Computed values

VInO2 (space group C2/m) by r2SCAN (remark: the magnetic order is undecided) => total magnetic moment per atom 0.45 Bohr magnetons per atom
TaNCl (space group R-3m) by r²SCAN+rVV10 => total magnetic moment per atom 0.00 Bohr magnetons per atom
TlGaO2(OH)F·H2O (space group Cmc21) by HSE06+D3 => total magnetic moment per atom 0.00 Bohr magnetons per atom
TlZr2B3 (space group P-6m2) by r2SCAN => total magnetic moment per atom 0.00 Bohr magnetons per atom
BeCu2SiS4 (space group I-42m) by r2SCAN => total magnetic moment per atom 0.00 Bohr magnetons per atom
Ti4GeSi3 (space group P21/m) by r2SCAN => total magnetic moment per atom 0.00 Bohr magnetons per atom
HfSi5N8 (space group Pnma) by HSE06 => total magnetic moment per atom 0.00 Bohr magnetons per atom
KNbO3 (potassium niobium oxide) (space group Pm-3m) by r2SCAN => total magnetic moment per atom 0.00 Bohr magnetons per atom
CoBaGeO4 (space group P63) by r²SCAN+U (remark: the magnetic order is undecided) => total magnetic moment per atom 0.00 Bohr magnetons per atom
VSbO5 (space group P212121) by r²SCAN+U => total magnetic moment per atom 0.00 Bohr magnetons per atom
Ba2ZnWO6 (barium zinc tungstate) (space group Fm-3m) by r²SCAN+rVV10 => total magnetic moment per atom 0.00 Bohr magnetons per atom
AlCuSi2P4 (space group I-4) by r2SCAN => total magnetic moment per atom 0.00 Bohr magnetons per atom
Ta2CuNaN4 (space group P-3m1) by r²SCANh => total magnetic moment per atom 0.00 Bohr magnetons per atom
A-type gadolinium(III) oxide by r²SCAN+rVV10 => total magnetic moment per atom 0.00 Bohr magnetons per atom
Pt3Co4 (space group Cmmm) by r2SCAN => total magnetic moment per atom 1.29 Bohr magnetons per atom
Ni20InSn2B6 (space group Fm-3m) by r2SCAN => total magnetic moment per atom 0.00 Bohr magnetons per atom
BiCdO2Cl (space group P4mm) by r²SCAN+rVV10 => total magnetic moment per atom 0.00 Bohr magnetons per atom
ZrZn6Cu12Ge5Se24 (space group C2) by HSE06 => total magnetic moment per atom 0.00 Bohr magnetons per atom
BaMg(CO3)2 (space group R-3c) by r2SCAN => total magnetic moment per atom 0.00 Bohr magnetons per atom
Pu3Ga5O12 (space group Ia-3d) by r2SCAN (remark: the magnetic order is undecided) => total magnetic moment per atom 0.25 Bohr magnetons per atom
MgHg2ZnS4 (space group I-42m) by r²SCAN+rVV10 => total magnetic moment per atom 0.00 Bohr magnetons per atom
MgScNaB3 (space group P-3m1) by r²SCAN+rVV10 => total magnetic moment per atom 0.00 Bohr magnetons per atom
Rh3NiO8 (space group Fmmm) by r²SCAN+U (remark: the magnetic order is undecided) => total magnetic moment per atom 0.24 Bohr magnetons per atom
guanajuatite (bismuth triselenide) by r²SCAN+D4 => total magnetic moment per atom 0.00 Bohr magnetons per atom
NiTe (nickel monotelluride) (space group P4/nmm) by PBEsol => total magnetic moment per atom 0.00 Bohr magnetons per atom
Sc4Ge5Cl (space group Cmcm) by r²SCAN+rVV10 => total magnetic moment per atom 0.00 Bohr magnetons per atom
BeSrGeO4 (space group Cc) by r2SCAN => total magnetic moment per atom 0.00 Bohr magnetons per atom
Cd3MgCa8As4Te6 (space group P-3m1) by r²SCAN+rVV10 => total magnetic moment per atom 0.00 Bohr magnetons per atom
Sc11Te16 (space group P2/m) by r²SCAN+rVV10 => total magnetic moment per atom 0.00 Bohr magnetons per atom
InRh2La2 (space group P4/mbm) by r2SCAN => total magnetic moment per atom 0.00 Bohr magnetons per atom
AlGa3Cu4Te8 (space group P-4m2) by r²SCAN+rVV10 => total magnetic moment per atom 0.00 Bohr magnetons per atom
GaPtCu2 (space group P4/mmm) by r²SCAN+rVV10 => total magnetic moment per atom 0.00 Bohr magnetons per atom